DFT results

formula; case; functional; remark; result
amorphous ternary oxide containing indium and gallium in a mole ratio of 1 to 2; "O atom (bonded to 1 In and 2 Ga; 2.61 Å from the defect) at interstitial H (charge +1; as a hydroxyl; nearest metals Ga at 2.3 Å, In at 2.6 Å, In at 2.6 Å, Ga at 2.7 Å and Ga at 2.7 Å)"; LAK on r²SCAN geometries; "such values missed their lab check; a learned potential made the glass; the sign means little, as η is near 1"; quadrupole coupling C_Q of ¹⁷O -4.83 MHz
amorphous In-Ga-Zn oxide (In:Ga:Zn = 2:3:1); "O atom (bonded to 2 In, 1 Ga and 1 Zn; 2.84 Å from the defect) at an O vacancy holding one H (charge +1; as H on metal; the missing O was bonded to 2 In, 1 Ga and 1 Zn; nearest metals Ga at 2.1 Å, In at 2.2 Å, Zn at 2.3 Å, In at 2.9 Å and Ga at 3.5 Å)"; LAK on r²SCAN geometries; "such values missed their lab check; a learned potential made the glass"; quadrupole coupling C_Q of ¹⁷O 2.89 MHz
amorphous In-Ga-Zn oxide (In:Ga:Zn = 1:4:1); "O atom (of a hydroxyl; neighbours Ga at 1.94 Å (which has 5 O), In at 2.36 Å (6 O); H at 0.968 Å; 0.97 Å from the defect) at interstitial H (charge -1; as a hydroxyl; nearest metals Ga at 2.4 Å, Ga at 2.7 Å, In at 2.8 Å, In at 3.0 Å and Ga at 3.1 Å)"; DFT (r2SCAN); "such values missed their lab check; a learned potential made the glass; metals trap two of the electrons, and in HSE06 such forms are almost never as stable as charge +1; the sign means little, as η is near 1"; "quadrupole coupling C_Q of ¹⁷O 7.31 MHz; field-gradient asymmetry η 0.85"
amorphous ternary oxide containing indium and zinc in a mole ratio of 1 to 5; O atom (bonded to 2 In and 2 Zn at 2.00 to 2.19 Å), pristine, quenched model 6; LAK on r²SCAN geometries; "such values missed their lab check; a learned potential made the glass"; quadrupole coupling C_Q of ¹⁷O -2.35 MHz
amorphous Ga-Zn oxide (Ga:Zn = 2:1); O atom (bonded to 2 Ga and 1 Zn at 1.84 to 2.04 Å), defect-free, quenched sample 4; r²SCAN with semicore states; "such values missed their lab check; a learned potential made the glass"; quadrupole coupling C_Q of ¹⁷O 5.07 MHz
amorphous ternary oxide containing gallium and zinc in a mole ratio of 1 to 1; "O atom (bonded to 2 Ga and 1 Zn; 2.61 Å from the defect) at an O vacancy (charge 0; the missing O was bonded to 2 Ga and 1 Zn; nearest metals Ga at 1.2 Å, Ga at 1.7 Å, Zn at 2.7 Å, Ga at 3.1 Å and Zn at 3.3 Å)"; LAK on r²SCAN geometries; "such values missed their lab check; a learned potential made the glass"; quadrupole coupling C_Q of ¹⁷O 3.85 MHz
amorphous phase of In-Ga-Zn-O with 3:1:1 cation stoichiometry; "O atom (neighbours In at 2.12 Å (which has 5 O), In at 2.16 Å (5 O), In at 2.20 Å (6 O), In at 2.24 Å (5 O); 2.73 Å from the defect) at an O vacancy holding one H (charge -1; as H on metal; the missing O was bonded to 4 In; nearest metals In at 2.1 Å, In at 2.1 Å, In at 2.5 Å, In at 2.6 Å and In at 2.8 Å)"; DFT (r2SCAN); "such values missed their lab check; a learned potential made the glass; it may ionize in a larger cell; metals trap two of the electrons, and in HSE06 such forms are almost never as stable as charge +1"; "quadrupole coupling C_Q of ¹⁷O -2.88 MHz; field-gradient asymmetry η 0.53"
amorphous ternary oxide containing indium and zinc in a mole ratio of 1 to 2; "O atom (bonded to 1 In and 3 Zn; 2.73 Å from the defect) at interstitial H (charge -1; as a hydroxyl; nearest metals Zn at 2.4 Å, In at 2.5 Å, Zn at 2.6 Å, In at 2.7 Å and Zn at 2.7 Å)"; DFT (r2SCAN); "such values missed their lab check; a learned potential made the glass; it may ionize in a larger cell; metals trap two of the electrons, and in HSE06 such forms are almost never as stable as charge +1"; "quadrupole coupling C_Q of ¹⁷O 0.84 MHz; field-gradient asymmetry η 0.74"
amorphous ternary oxide containing gallium and zinc in a mole ratio of 5 to 1; O atom (bonded to 2 Ga and 1 Zn at 1.78 to 2.32 Å), pristine, quenched model 5; LAK on r²SCAN geometries; "such values missed their lab check; a learned potential made the glass"; quadrupole coupling C_Q of ¹⁷O 4.95 MHz
amorphous phase of In-Ga-Zn-O with 1:1:2 cation stoichiometry; "O atom (bonded to 2 Ga and 1 Zn; 3.66 Å from the defect) at an O vacancy (charge 0; the missing O was bonded to 2 Ga and 1 Zn; nearest metals Zn at 1.5 Å, Ga at 1.8 Å, Ga at 2.1 Å, Zn at 3.1 Å and Zn at 3.3 Å)"; HSE06 on r²SCAN geometries; "such values missed their lab check; a learned potential made the glass; includes a lasting rearrangement of the glass"; quadrupole coupling C_Q of ¹⁷O 5.27 MHz
amorphous phase of In-Ga-Zn-O with 4:1:1 cation stoichiometry; "O atom (bonded to 3 In and 1 Zn; 3.00 Å from the defect) at an O vacancy (charge 0; the missing O was bonded to 3 In and 2 Zn; nearest metals In at 1.5 Å, In at 2.3 Å, In at 2.4 Å, Zn at 2.4 Å and Zn at 2.5 Å)"; LAK on r²SCAN geometries; "such values missed their lab check; a learned potential made the glass"; quadrupole coupling C_Q of ¹⁷O -1.51 MHz
amorphous In2O3; O atom (bonded to 3 In at 2.09 to 2.18 Å), defect-free, quenched sample 5; r²SCAN with semicore states; "such values missed their lab check; a learned potential made the glass"; quadrupole coupling C_Q of ¹⁷O 3.79 MHz
amorphous phase of In-Ga-Zn-O with 2:1:2 cation stoichiometry; "O atom (bonded to 1 In, 1 Ga and 2 Zn; 3.73 Å from the defect) (the higher in coupling of 2 such) at an O vacancy (charge +2; the missing O was bonded to 2 In and 1 Zn; nearest metals In at 1.7 Å, In at 2.4 Å, Zn at 2.8 Å, Ga at 3.1 Å and Zn at 3.5 Å)"; DFT (r2SCAN); "such values missed their lab check; a learned potential made the glass"; "quadrupole coupling C_Q of ¹⁷O 2.62 MHz; field-gradient asymmetry η 0.63"
amorphous Ga-Zn oxide (Ga:Zn = 1:5); "O atom (bonded to 4 Zn; 3.09 Å from the defect) at interstitial H (charge -1; as a hydroxyl; nearest metals Zn at 2.2 Å, Zn at 2.4 Å, Zn at 2.4 Å, Zn at 2.4 Å and Zn at 2.8 Å)"; LAK on r²SCAN geometries; "such values missed their lab check; a learned potential made the glass; it may ionize in a larger cell; metals trap two of the electrons, and in HSE06 such forms are almost never as stable as charge +1; includes a lasting rearrangement of the glass"; quadrupole coupling C_Q of ¹⁷O 0.97 MHz
amorphous phase of In-Ga-Zn-O with 1:2:1 cation stoichiometry; "O atom (bonded to 3 Ga; 3.85 Å from the defect) at interstitial H (charge +1; as a hydroxyl; nearest metals Ga at 2.5 Å, Ga at 2.5 Å, Zn at 2.9 Å, In at 3.0 Å and In at 3.9 Å)"; LAK on r²SCAN geometries; "such values missed their lab check; a learned potential made the glass"; quadrupole coupling C_Q of ¹⁷O 5.30 MHz
amorphous ternary oxide containing indium and gallium in a mole ratio of 2 to 1; "O atom (bonded to 3 In; 3.14 Å from the defect) at an O vacancy holding one H (charge +1; as H on metal; the missing O was bonded to 4 In; nearest metals In at 2.1 Å, In at 2.1 Å, In at 2.4 Å, In at 2.5 Å and Ga at 3.4 Å)"; HSE06 on r²SCAN geometries; "such values missed their lab check; a learned potential made the glass"; quadrupole coupling C_Q of ¹⁷O 3.92 MHz
amorphous phase of In-Ga-Zn-O with 3:2:1 cation stoichiometry; "O atom (bonded to 4 In; 3.61 Å from the defect) at interstitial H (charge -1; as a hydroxyl; nearest metals Ga at 2.4 Å, Ga at 2.5 Å, Zn at 2.5 Å, In at 2.7 Å and In at 2.7 Å)"; LAK on r²SCAN geometries; "such values missed their lab check; a learned potential made the glass; it may ionize in a larger cell; metals trap two of the electrons, and in HSE06 such forms are almost never as stable as charge +1"; quadrupole coupling C_Q of ¹⁷O 3.19 MHz
amorphous ternary oxide containing indium and zinc in a mole ratio of 5 to 1; O atom (bonded to 3 In at 2.08 to 2.14 Å), pristine, quenched model 4; LAK on r²SCAN geometries; "such values missed their lab check; a learned potential made the glass"; quadrupole coupling C_Q of ¹⁷O 4.47 MHz
amorphous phase of In-Ga-Zn-O with 1:3:6 cation stoichiometry; "O atom (bonded to 1 In, 1 Ga and 1 Zn; 2.91 Å from the defect) at an O vacancy holding two H (charge +2; as one H on metal and a hydroxyl; the missing O was bonded to 2 Ga and 1 Zn; nearest metals Ga at 1.8 Å, Ga at 1.9 Å, Zn at 2.6 Å, Zn at 3.2 Å and Ga at 3.4 Å)"; HSE06 on r²SCAN geometries; "such values missed their lab check; a learned potential made the glass"; quadrupole coupling C_Q of ¹⁷O 5.22 MHz
amorphous phase of In-Ga-Zn-O with 5:1:3 cation stoichiometry; "O atom (bonded to 2 In and 2 Zn; to 1 In and 2 Zn without the defect; 3.80 Å from the defect) at an O vacancy holding one H (charge -1; as H on metal; the missing O was bonded to 4 In; nearest metals In at 1.7 Å, In at 1.8 Å, In at 2.2 Å, In at 2.4 Å and Zn at 3.2 Å)"; DFT (r2SCAN); "such values missed their lab check; a learned potential made the glass; it may ionize in a larger cell; metals trap two of the electrons, and in HSE06 such forms are almost never as stable as charge +1"; "quadrupole coupling C_Q of ¹⁷O -1.33 MHz; field-gradient asymmetry η 0.84"
a-Ga2O3; "O atom (bonded to 3 Ga; 3.75 Å from the defect) at interstitial H (charge -1; as H on metal; nearest metals Ga at 1.6 Å, Ga at 2.3 Å, Ga at 3.0 Å, Ga at 3.1 Å and Ga at 3.2 Å)"; DFT (r2SCAN); "such values missed their lab check; a learned potential made the glass; usually not the lowest form at this charge"; "quadrupole coupling C_Q of ¹⁷O 5.11 MHz; field-gradient asymmetry η 0.31"
amorphous In-Ga oxide (In:Ga = 1:5); "O atom (bonded to 3 Ga; 1.57 Å from the defect) at interstitial H (charge +1; as a hydroxyl; nearest metals Ga at 2.4 Å, Ga at 2.5 Å, Ga at 2.6 Å, In at 2.8 Å and Ga at 2.8 Å)"; HSE06 on r²SCAN geometries; "such values missed their lab check; a learned potential made the glass"; quadrupole coupling C_Q of ¹⁷O 4.48 MHz
amorphous ternary oxide containing indium and zinc in a mole ratio of 2 to 1; "O atom (bonded to 3 In; to 4 In without the defect; 3.48 Å from the defect) at an O vacancy holding one H (charge -1; as H on metal; the missing O was bonded to 2 In and 1 Zn; nearest metals In at 1.4 Å, In at 2.0 Å, Zn at 3.1 Å, Zn at 3.2 Å and In at 3.7 Å)"; DFT (r2SCAN); "such values missed their lab check; a learned potential made the glass; metals trap two of the electrons, and in HSE06 such forms are almost never as stable as charge +1; includes a lasting rearrangement of the glass"; "quadrupole coupling C_Q of ¹⁷O 5.20 MHz; field-gradient asymmetry η 0.50"
amorphous In-Ga-Zn oxide (In:Ga:Zn = 2:1:3); "O atom (bonded to 1 In and 2 Ga; 3.71 Å from the defect) at an O vacancy holding one H (charge +1; as H on metal; the missing O was bonded to 2 In and 1 Ga; nearest metals In at 2.1 Å, In at 2.3 Å, Ga at 2.7 Å, Zn at 3.0 Å and Ga at 3.2 Å)"; HSE06 on r²SCAN geometries; "such values missed their lab check; a learned potential made the glass; includes a lasting rearrangement of the glass"; quadrupole coupling C_Q of ¹⁷O 5.07 MHz